Simulation summary

compound  space group  case  method  remark  result
V6MnCo  Cmmm, No. 65  ε_biax = +0.75% in the (010) plane  r2SCAN+rVV10  -  N(E) within ~0.4 eV of EF 0.855 states/eV per atom; energy relative to the unstrained structure 1.941 meV/atom; average in-plane normal stress (+ tensile, − compressive) 3.325 GPa
Pb2Cd2SnSe5  P-1, No. 2  ordered P-1 structure with 60% unlike-atom pairs  HSE06 hybrid DFT  -  theoretical band gap 0.54 eV
TlYbF3  Pm-3m  -  HSE06 hybrid DFT  4f levels left out  theoretical band gap 5.65 eV
cobalt distannide (CoSn2)  I4/mcm, No. 140  -0.75% axial strain in the [001] direction  rVV10  -  theoretical band gap 0.00 eV